First-principles data

reaction Ti(CH3CH(CH3)O)2(NH2)* → Ti(CH3CH(CH3)O)2(NH)* + H* on N/Ti-terminated TiN(100) by harmonic transition-state theory on RPBE//rev-vdW-DF2 → log10 k_f(200 °C) in s⁻¹ 4.7, log10 k_f(300 °C) in s⁻¹ 6.2, log10 k_f(400 °C) in s⁻¹ 7.2, log10 of the site-normalized backward rate constant in s⁻¹ at unit coverages, 300 °C 8.2
decomposition of adsorbed Si(CH3)2(OC(CH3)(CHC(CH3)(O))) to adsorbed Si(CH3)(OC(CH3)(CHC(CH3)(O))) and adsorbed CH3 on Ru(0001) by optB88-vdW//rev-vdW-DF2 (remark: not checked against measurements) → energy of reaction with all species adsorbed separately -0.34 eV
methyl-terminated amorphous SiO2 with residual OH (2.8 Si-CH3 and 1.4 OH per nm²), a model of SiOCH, reaction O-H* + Ru(EtCp)2 → O-Ru(EtCp)* + EtCpH (Ru(EtCp)2 = bis(ethylcyclopentadienyl)ruthenium) at a full inhibitor layer of acetic acid (bound by AcOH + OH* → C2H3O2* + H2O; 0.7 per nm²), 1.45 nm² cell by ωB97M-V//r2SCAN+rVV10 (remark: not checked against measurements; one patch of a glass that a learned potential made; the slab may have a lower form) → transition-state energy relative to the separated reactants 1.96 eV, activation barrier relative to the adsorbed state 2.75 eV, TS energy on the inhibited surface relative to that on the uninhibited surface, each at its best site 0.52 eV, reaction energy before product desorption, relative to the separated reactants 1.14 eV, reaction energy from the separated reactants to the separated products 2.49 eV
non-crystalline InGaZnO4 formed by cooling at 270 kelvin per picosecond, Zn atom (with a share of the trapped electrons; neighbours O at 1.98, 2.05 and 2.23 Å; nearest metal In at 2.66 Å; 1.99 Å from the defect) at an O vacancy holding one H (charge -1; as H on metal; the missing O was bonded to 2 In, 1 Ga and 1 Zn; nearest metals In at 1.9 Å, Ga at 1.9 Å, Zn at 2.0 Å, In at 2.7 Å and Ga at 3.6 Å) by r2SCAN ΔSCF (remark: not checked against measurements; a learned potential made the glass; it may ionize in a larger cell; metals trap two of the electrons, and in HSE06 such forms are almost never as stable as charge +1; without the cell's charged background, about 0.2 eV higher per unit of positive charge) → Zn 2p core-level binding energy shift relative to the Zn average in the defect-free film 0.16 eV
reaction [In(C2H3O2)(H2O)5]²⁺ + C2H3O2⁻ ⇌ [In(C2H3O2)2(H2O)4]⁺ + H2O in aqueous solution, ligand, in any protonation state: acetate by LC-ωPBE-D3(BJ)/SMD//B3LYP-D4 with no outer waters (remark: the same calculation in ωB97M-V/SMD missed its lab check; the method's mean absolute error on like measurements is 8.8 log units) → common logarithm of the equilibrium binding constant at 25 °C 9.9
the reaction ZnF* → Zn* + F* on Mo(110) by harmonic transition-state theory on optB88-vdW//rev-vdW-DF2 (remark: the same calculation in rev-vdW-DF2 missed its lab check on barriers; the saddle is mainly another motion than the bond's breaking) → log10 k_f(200 °C) in s⁻¹ 12.1, log10 k_f(300 °C) in s⁻¹ 12.1, log10 k_f(400 °C) in s⁻¹ 12.2, log10 of the site-normalized backward rate constant in s⁻¹ at unit coverages, 300 °C 9.6
polar orthorhombic HfO2 (Pca21), H_i defect, net spin 0 μB at charge +1 and 1 μB at charge 0 by r²SCAN (remark: one charge is never the lowest (negative U); such values missed their lab check) → relaxation energy in charge state +1, from the equilibrium geometry of charge state 0 1.60 eV, mean number of phonons emitted (Huang–Rhys factor) on relaxing in charge state +1 from the charge 0 geometry 37, accepting-mode phonon energy ħΩ for charge state +1, along the +1/0 configuration coordinate 39 meV, accepting-mode phonon energy ħΩ for charge state 0, along the +1/0 configuration coordinate 37 meV, full width at half maximum of the emission band at 0 K for hole capture at charge 0 0.71 eV
silicon (110) surface, fully hydrogen-terminated with one H per top Si atom, after adsorbing 3.2 HF per nm², removal of one surface atom as SiF3(g), 1.25 nm² cell by HSE06//r2SCAN+rVV10 (remark: not checked against measurements; a rebuilt layer, which a real surface needn't reach; an upper bound) → energy of removal at the most favourable site found, using surface ligands where any are needed 2.82 eV
zinc blende SiGe, Ni_Si defect, an ordered alloy, net spin 2 μB at charge 0 and 1 μB at charge -1 by HSE06 (remark: the same atoms are lower as another defect; the spin is unsure; such barriers missed their lab check, and real ones can be far lower) → activation barrier for capture of an electron at charge 0, Marcus model 0.64 eV, Marcus barrier height for hole trapping at the defect with charge -1 0.10 eV
polar orthorhombic (Pca21) Hf0.5Zr0.5O2 with Y on 6.25% of the cation sites, Ge on 3.12% of the cation sites and compensating vacancies on 1.56% of the O sites, stress-free, one quasi-random Zr15Hf14Y2GeO63 cell by r2SCAN+rVV10 (remark: not checked against measurements) → average high-frequency dielectric constant ε_∞ 4.80
aqueous-phase hydrolysis of the Si-N linkage by water in the Si(OH)3-NHBH2 cluster representing SiBN, 3 further explicit waters, in pure water, associative path by ωB97M-V/SMD//B3LYP-D4 (remark: this method missed its lab check) → relative electronic energy of the pre-reactive complex (separated reactants set to zero) -41.2 kJ/mol, relative electronic energy of TS1 (Si–O formation and 2 H transfers, separated reactants taken as zero) 38.2 kJ/mol, electronic energy of the adduct intermediate relative to the separated reactants 27.8 kJ/mol, ΔE(TS2, Si–N cleavage + H transfer) vs. separated reactants 58.5 kJ/mol, electronic energy of the exit-channel complex relative to the separated-reactant asymptote -80.3 kJ/mol
Cu (Fm-3m), cleavage through a sheet of Be on Cu sites in the (111) plane, 4.52 Be per nm² or 1 per 4 primitive cells of the plane, neutral cell, cut between atomic planes 2.06 Å apart, with Be on the relaxed surface after cleaving by r²SCAN → work function Φ (of the face with Be) 4.88 eV
AlN(0001), with NH2 on three in four of the top Al atoms and NH3 on the rest, surface N atom (bonded to 3 H and Al; donating an H bond to F, donating 3 H bonds to N; level with the adsorbate-free surface's top heavy atom) beside reacted XeF2 (split into Xe (with no bond to the surface), F (with no bond to the surface) and F (on Al)), coverage 1.00 per nm² by PBEsol ΔSCF on r2SCAN+rVV10 geometries (remark: its lab check passed, but had no case like this; the slab has an unscreened polarization field; the slab's own field lowers the top's lines by roughly 0.55 eV against the substrate's; other products may be lower) → N 1s core-level binding energy (CLBE, from the surface's pre-adsorption vacuum level, aligned to one measured peak) 402.53 eV, E_B(N 1s) − E_B(substrate N 1s) 1.69 eV
one Re atom on free-standing monolayer 1H-MoS2 with a 21.8° tilt boundary of pentagons and heptagons, with Mo-Mo bonds by rev-vdW-DF2 on r2SCAN+rVV10 geometries (remark: the same calculation in r2SCAN+rVV10 missed its lab check; the saddle is unconfirmed) → energy relative to an adatom on the pristine sheet at the transition state for passing through -3.69 eV
the aqueous oxidation of the Ge-Si bond of Ge(SiH3)(OH)2-SiH3 (a cluster model of SiGe) by H2O2, 4 further explicit waters, etchant at 1 mol/L, multistep oxidation by B3LYP-D4/C-PCM (remark: this method missed its lab check; ωB97M-V's barriers for Ge and SiGe are far above those from measured etch rates) → Gibbs free energy rise ΔG (25 °C, between the two barrier-defining points of ωB97M-V) 70.7 kJ/mol
lone strontium adatom on suspended monolayer 1H-MoS2 with a molybdenum monovacancy, where it lands by r2SCAN+rVV10 (remark: this method missed its lab check) → absolute out-of-plane displacement from the sheet mid-plane 3.31 Å
reaction NH3* + O* → NH2* + OH* on Ru/Si-terminated CsCl-type RuSi(110) by r2SCAN+rVV10//rev-vdW-DF2 (remark: not checked against measurements) → energy of reaction with all species adsorbed separately 0.68 eV
vacuum-separated Hf0.5Zr0.5O2 (101) slab containing 8 cation planes and constructed from the non-centrosymmetric orthorhombic structure (space group Pca2_1), polar axis c, Hf and Zr in alternate planes, with 2 × (F⁻ added on the positive face and O replaced by F on the negative face) per 37 Å² cell by one-shot HSE06 on r2SCAN+rVV10 orbitals and geometries (remark: not checked against measurements) → polymorph energy of the bulk from which the slab was cut, measured from the monoclinic (P21/c) bulk 66.1 meV per cation
fluorinated α-Al2O3 (0001) surface with 15.3 bridging F/nm², after uptake of 0.7 HF/nm², reaction HF(g) → HF(surface, split or whole), 1.37 nm² cell by RPBE//r2SCAN+rVV10 (remark: not checked against measurements) → ΔE_r averaged over coverage from 0 to this value 0.04 eV
gas-phase dissociative electron attachment e⁻ + Si(CH2SiMe3)(OMe)3 → Si(CH2SiMe3)(OMe)2⁻ + OCH3 by B2GP-PLYP-D3(BJ)//ωB97X-D3(BJ) (remark: not checked against measurements) → reaction threshold energy from thermochemistry at 0 K 4.03 eV
SrIrIn2 (Cmcm), r2SCAN structure, axes a < c < b by r2SCAN + Boltzmann transport with a constant mean free path (remark: this method missed its lab check; the mean Hall coefficient's sign depends on the scattering that is assumed; the bands' parts of the mean Hall coefficient nearly cancel, so unequal scattering could change even its sign; so anisotropic that a polycrystal's value can lie far from the mean) → low-field ordinary Hall constant at 295 K for a field applied along the a direction (positive if hole-like) -5.61 ×10⁻¹⁰ m³/C, initial slope dρ_H/dB of the ordinary Hall resistivity for B ∥ b at 295 K (negative if electron-like) 0.722 ×10⁻¹⁰ m³/C, weak-field ordinary Hall constant at 295 K for a c-axis field (positive if hole-like) 2.31 ×10⁻¹⁰ m³/C, directional mean of the ordinary Hall coefficient for ω_cτ ≪ 1 at 295 K (R_H < 0 for electrons) -0.857 ×10⁻¹⁰ m³/C
gas-phase reaction BFCl2 → BFCl + Cl by ωB97M(2)//PBE0-D3(BJ) (remark: not checked against measurements) → bond dissociation enthalpy, ΔH_298 505.3 kJ/mol
Ru/Rh interphase boundary with (0001)_hcp and (111)_fcc contact planes, the lowest in energy of 3 small samples, listed from the bottom up, strained by up to 0.3%, close-packed rows parallel, with about 50% of the atoms exchanged at random between the two interfacial planes by r²SCAN (remark: the mixing is imposed, and needn't be stable) → shortest Ru–Rh distance across the interface between the lower Ru and upper Rh slabs 2.63 Å
4H-SiC, S_C defect, on the hexagonal site of C, net spin 1 μB at charge +1 and 0 μB at charge 0 by DD-r2SCAN (remark: from an extrapolated curve; such barriers missed their lab check, and real ones can be far lower) → electron capture barrier E_b (classical, CCD, initial charge state q = +1) 0.02 eV
model native oxide of Mo: a-MoO3, 4.1 OH nm⁻², reaction MoOCl4 → MoOCl3* + Cl*, 1.46 nm² cell by ωB97M-V//r2SCAN+rVV10 (remark: not checked against measurements; one patch of a glass that a learned potential made) → reaction energy before product desorption, relative to the separated reactants -0.85 eV
beta-Si3N4, Pt_Si defect, net spin 1 μB at charge -1 and 0 μB at charge -2 by HSE06 (remark: the spin is unsure; such values missed their lab check) → PL band width W(0 K) for electron capture by the -1 state 0.46 eV, full width at half maximum of the emission band at 0 K for hole capture at charge -2 0.49 eV
gas-phase dissociative electron attachment e⁻ + Hacnac → CH3NHC(CH)CH3 + CH3CO⁻, parent molecule: 4-methylamino-3-penten-2-one by ωB97M-V//ωB97X-D3(BJ) (remark: not checked against measurements) → reaction threshold energy from thermochemistry at 0 K 4.23 eV
TiRhSi (Pnma), r2SCAN structure, axes b < a < c by HSE06 → ballistic-limit conductance per cross-sectional area, current crossing the (001) plane 0.519 ×10¹⁵ S/m², ballistic-limit conductance per cross-sectional area, current crossing the (100) plane 0.391 ×10¹⁵ S/m², ballistic-limit conductance per cross-sectional area, current crossing the (010) plane 0.512 ×10¹⁵ S/m², ballistic-limit conductance per cross-sectional area, current crossing the (110) plane 0.473 ×10¹⁵ S/m², ballistic-limit conductance per cross-sectional area, current crossing the (101) plane 0.476 ×10¹⁵ S/m², ballistic-limit conductance per cross-sectional area, current crossing the (011) plane 0.519 ×10¹⁵ S/m²
intermediate in the gas-phase formation of RhH(SiHCl2)Cl(PF3) from RhCl(PF3) and SiH2Cl2 via oxidative addition, triplet, with both the old and the new bonds by ωB97X-D3(BJ) → Si–H distance (bond broken in the reaction) 1.56 Å, MBO of the Si–H bond that breaks in the reaction 0.67, rhodium–silicon distance for the bond that the reaction forms 2.51 Å, Mayer bond index of the Rh-Si bond that the reaction creates 0.40, rhodium–hydrogen distance for the bond that the reaction forms 1.81 Å, Mayer bond index of the Rh-H bond that the reaction creates 0.31
a-Si:H supercell of composition H12Si108 (hydrogen atomic fraction 10%), one H2 molecule, at one cell's lowest site, centred 2.29 Å from the nearest atom of the undisturbed glass, closest contact H to H 2.27 Å by PBE0-D3(BJ) on r2SCAN+rVV10 geometries (remark: not checked against measurements; a learned potential made the glass) → E_sol (vs. free gas, < 0 if bound) -0.07 eV
tetragonal (P42/nmc) ZrO2 with Mg on 6.25% of the cation sites and compensating vacancies on 3.12% of the O sites, clamped to the polar phase's (111) plane at -2% biaxial strain, in its own lowest orientation, one quasi-random Zr30Mg2O62 cell by r2SCAN+rVV10 → effective coordination number of magnesium 5.1, mean bond length at Mg sites 2.073 Å, effective coordination number of zirconium 6.7, mean bond length at Zr sites 2.150 Å, effective coordination number of oxygen 3.4, mean bond length at O sites 2.147 Å
CuAl2 (I4/mcm), Zn_Cu defect, rich limits set by the pure elements or spontaneous vacancies, ignoring other compounds by RPBE on r2SCAN geometries (remark: not checked against measurements) → E_sol(Zn), Cu-rich, μ_Zn = E_bulk(Zn) 0.56 eV, E_sol(Zn), Al-rich, μ_Zn = E_bulk(Zn) 0.11 eV